DFT results

AlZnScC2 [P-4m2] (at 6 GPa) was studied in PBE0, where its theoretical band gap equals 2.1 eV.
ScY3O6 [Cmc2_1] was studied in DFT (PBE), where its volume equals 14 Å³/atom.
Within PBE+U, Fe2Sr3TeO9 [P-3m1] is found to have a volume of 13 Å³/atom.
Within LAK, Bi2Al2Li3 [C2/m] (remark: doubtful: it includes the strain energy of another functional's geometry) is found to have a formation energy of -0.1 eV/atom.
PbZrO3 [Pnma] (+3% uniaxial strain along [010], other dimensions held) was studied in DFT (PBEsol), where its mean electron effective mass equals 0.40 m_e.
Within DFT (PBEsol), FePO3 [R3m] (-1.5% biaxial strain in the (0001) plane) is found to have a strain normal to the (0001) plane of 1.675 %.
Within SCAN, Mo3Ta [P2/m] is found to have a density of states within about 0.2 eV of the Fermi level of 0.408 states/eV per atom and a mean Fermi velocity of 7.634 10⁵ m/s.
Within hybrid DFT (HSE06), ZnMg3O4 [C2/c] (remark: doubtful: it includes the strain energy of another functional's geometry) is found to have an energy relative to the C2/m order with 42% unlike pairs of 0.003 meV/atom.
An isolated sheet of ReWNbS6 (+2.4% biaxial strain in its plane) was studied in HSE06@PBE, where its theoretical band gap equals 1.4 eV.
Within DFT (PBE), La5YO9 [P3m1] (-0.75% biaxial strain in the (11-20) plane) is found to have a lattice constant a of 3.889 Å, a lattice constant c of 18.28 Å, a density of 6.382 g/cm³, a mean distance to the nearest neighbour of 2.395 Å, a shortest distance from Y to its first shell of neighbours of 2.229 Å and a longest distance from Y to its first shell of neighbours of 2.308 Å.
Ti2TaZrSi4 [Pmmm] (-2.4% biaxial strain in the (100) plane) was studied in DFT (PBEsol), where its lattice constant a equals 3.741 Å, its lattice constant b equals 4.327 Å, its lattice constant c equals 7.404 Å, its density equals 6.654 g/cm³, its mean distance to the nearest neighbour equals 2.617 Å and its shortest distance from Zr to its first shell of neighbours equals 2.660 Å.
W6Ta [C2/m] (-1.2% biaxial strain in the (001) plane) was studied in DFT (PBEsol) (remark: doubtful: the k-mesh, or the interpolation on it, may be too coarse), where its density of states within about 0.2 eV of the Fermi level equals 0.400 states/eV per atom.
perovskite CoKF3 was studied in DFT (LDA) (remark: not the ground state), where its net magnetic moment equals 0.0 μB/atom.
Cu7Ni [C2/m] (+2.4% biaxial strain in the (001) plane) was studied in DFT (PBEsol), where its lattice constant a equals 8.921 Å, its lattice constant b equals 5.164 Å, its lattice constant c equals 4.292 Å, its density equals 8.999 g/cm³, its mean distance to the nearest neighbour equals 2.499 Å and its shortest distance from Cu to its first shell of neighbours equals 2.498 Å.
SnSrPCl [R3m] was studied in DFT (PBEsol), where its density equals 3.943 g/cm³, its mean distance to the nearest neighbour equals 2.790 Å, its lattice constant a equals 4.082 Å, its lattice constant c equals 23.88 Å and its mean distance from the Sr site to its 6 nearest neighbours equals 2.935 Å.
Within DFT (PBE), Pb3Se2Te [Immm] is found to have a lattice constant a of 4.473 Å, a lattice constant b of 6.359 Å, a lattice constant c of 13.44 Å, a density of 7.882 g/cm³, a mean distance to the nearest neighbour of 3.118 Å and a shortest distance from Pb to its first shell of neighbours of 3.097 Å.